gamma′-gallium selenide (space group R-3m)
functional: r2SCAN+rVV10
formation energy: -0.67 eV per atom
measured: GaSe (phase not stated): formation enthalpy -38 kcal/mol, or -0.824 eV/atom (298 K)

CrPt2 (space group I4/mmm), (001) surface
functional: r²SCAN
remark: on (001), next to Pt
barrier to splitting adsorbed H2S in r2SCAN: 0.24 eV
energy of H2S's fragments side by side in r2SCAN: -1.12 eV

rhombohedral Sr₃SeO₆ (space group R-3)
functional: r²SCAN
net magnetic moment: 0.00 μB per atom

cubic Ba₂ZnOsO₆ (space group Fm-3m)
functional: r²SCAN
shear modulus: 62 GPa
Young's modulus: 162 GPa

tetragonal Sc₂Au₂Sn (space group P4/mbm)
functional: r2SCAN+rVV10
volume: 20.1 Å³ per atom

triclinic Ca₇Au(O₂)₈ (space group P1)
functional: GGA-PBEsol
net magnetic moment: 0.00 μB per atom

hexagonal Sr₆GaN₅ (space group P6₃/mcm)
functional: HSE
net magnetic moment: 0.00 μB per atom

monoclinic ZrCr₅P₃ (space group P2₁/m)
functional: r²SCAN
remark: the magnetic order is undecided
net magnetic moment: 0.00 μB per atom

orthorhombic ZrTiSi₂(120) slab (space group Pmn2₁)
functional: r²SCAN
adsorption energy of H by r2SCAN: -0.23 eV
adsorption energy of OH by r2SCAN: -1.087 eV
adsorption energy of H less that of OH by r2SCAN: 0.86 eV

orthorhombic Sc₄GaS₂(012) slab (space group Cmcm)
functional: r²SCAN
surface energy: 1.20 J/m²

cubic copper(I) tetracyanoborate (CuBC₄N₄) (space group P-43m)
functional: DD-r2SCANH with spin-orbit coupling
calculated band gap: 6.30 eV

trigonal Nb₂NiTe₄ (space group P-3m1)
functional: r2SCAN+rVV10
volume: 23.2 Å³ per atom